Simulation summary

compound & space group & system & theory & remark & result & observed \\
\hline
GaTa3 & Cmmm, #65 & on the lattice of V3Ga & PBEsol & - & density of states within about 0.2 eV of the Fermi level 0.631 states/eV per atom; mean Fermi velocity 6.039 10⁵ m/s & - \\
Al4CuRh & Cmmm, #65 & at 5 GPa & r2SCAN & - & density of states within about 0.2 eV of the Fermi level 0.356 states/eV per atom & - \\
CNbTa & P2/m, #10 & +1% biaxial strain in the (001) plane, other dimensions held & PBEsol & - & density of states within about 0.2 eV of the Fermi level 0.308 states/eV per atom; energy relative to the unstrained cell 4.576 meV/atom; mean in-plane stress, positive in tension 5.824 GPa & - \\
FMoP & P-6m2, #187 & - & r2SCAN+rVV10 & - & density of states within about 0.2 eV of the Fermi level 0.806 states/eV per atom; spin polarisation near the Fermi level 41.25 % & - \\
Cl3HgK & Pm-3m, #221 & at 0.5 GPa & PBE & - & density of states within about 0.2 eV of the Fermi level 0.077 states/eV per atom & - \\
PdSi2Ti & Pmc21, #26 & +3% biaxial strain in the (001) plane & r2SCAN & doubtful: the average over energy may be far from the value at the Fermi level itself, and can even change the other way & density of states within about 0.2 eV of the Fermi level 0.356 states/eV per atom & - \\
layered perovskite MoO4Sr2 & - & - & PBE & - & density of states within about 0.2 eV of the Fermi level 0.353 states/eV per atom & - \\
CaPb2 & P63/mmc & -1% biaxial strain in the (0001) plane & revPBE & - & density of states within about 0.2 eV of the Fermi level 0.432 states/eV per atom; energy relative to the unstrained cell 2.042 meV/atom; mean in-plane stress, positive in tension -0.903 GPa & - \\
Pt2Se4Te2V & C2/m, #12 & - & PBEsol & - & density of states within about 0.2 eV of the Fermi level 0.560 states/eV per atom; spin polarisation near the Fermi level 61.15 %; largest spin moment on one atom 1.481 μB & - \\
Ni3PdSi2Sn2 & Pm, #6 & -1.5% biaxial strain in the (001) plane, other dimensions held & PBEsol & - & density of states within about 0.2 eV of the Fermi level 0.428 states/eV per atom; energy relative to the unstrained cell 7.097 meV/atom; mean in-plane stress, positive in tension -5.114 GPa & - \\
half-Heusler NiMnSb & F-43m & - & r2SCAN & - & density of states within about 0.2 eV of the Fermi level 0.290 states/eV per atom; mean Fermi velocity 7.716 10⁵ m/s; spin polarisation near the Fermi level 56.49 %; largest spin moment on one atom 3.880 μB & ordered moment = 3.85 μB (half-Heusler, for Mn, spin moment only, XMCD sum rules) \\
CoNiO6Y2 & P-6m2, #187 & - & PBEsol & not the ground state & density of states within about 0.2 eV of the Fermi level 0.701 states/eV per atom; spin polarisation near the Fermi level -69.35 %; largest spin moment on one atom 1.585 μB & - \\
BrMn2P & R3m, #160 & - & r2SCAN & doubtful & density of states within about 0.2 eV of the Fermi level 0.820 states/eV per atom; spin polarisation near the Fermi level 7.89 % & - \\
CoMnNi6 & P4/mmm, #123 & -3% uniaxial strain along [110], other dimensions held & PBEsol & - & density of states within about 0.2 eV of the Fermi level 1.178 states/eV per atom; spin polarisation near the Fermi level -56.97 %; largest spin moment on one atom 3.140 μB; uniaxial stress, positive in tension -13.23 GPa & - \\
Ge3Sn & P-4m2, #115 & +2.4% uniaxial strain along [110], other dimensions held & TPSS & - & density of states within about 0.2 eV of the Fermi level 0.068 states/eV per atom; energy relative to the unstrained cell 4.062 meV/atom; uniaxial stress, positive in tension 1.993 GPa & - \\
MnSiW2 & Fm-3m, #225 & - & LAK & not the ground state & density of states within about 0.2 eV of the Fermi level 0.493 states/eV per atom; mean Fermi velocity 6.114 10⁵ m/s; spin polarisation near the Fermi level 20.99 %; largest spin moment on one atom 2.717 μB & - \\
C3Hf2Ti & P-3m1, #164 & - & LDA & - & density of states within about 0.2 eV of the Fermi level 0.145 states/eV per atom & - \\
Al3Co & P4/mmm, #123 & - & r2SCAN+rVV10 & - & density of states within about 0.2 eV of the Fermi level 0.394 states/eV per atom; mean Fermi velocity 6.273 10⁵ m/s & - \\
LiS6Ti3 & P-3m1, #164 & - & LDA & - & density of states within about 0.2 eV of the Fermi level 0.363 states/eV per atom & - \\
NbSTaTe3 & P3m1, #156 & - & LAK & - & density of states within about 0.2 eV of the Fermi level 0.936 states/eV per atom & - \\
Mo3NbTaTi & Cmm2, #35 & +2.25% shear strain between [001] and [010] & PW91 & - & density of states within about 0.2 eV of the Fermi level 0.961 states/eV per atom & - \\
half-Heusler MnPdSb & - & - & PBEsol & - & density of states within about 0.2 eV of the Fermi level 0.308 states/eV per atom; mean Fermi velocity 7.425 10⁵ m/s; spin polarisation near the Fermi level 50.05 %; largest spin moment on one atom 3.824 μB & ordered moment = 3.95 μB (half-Heusler, for Mn, spin moment only, XMCD sum rules) \\
HfMoS5 & I4mm, #107 & on the lattice of VMoS5 & PBEsol & - & density of states within about 0.2 eV of the Fermi level 0.492 states/eV per atom & - \\
CTiW & P3m1, #156 & - & PBE & - & density of states within about 0.2 eV of the Fermi level 0.327 states/eV per atom; mean Fermi velocity 2.186 10⁵ m/s & - \\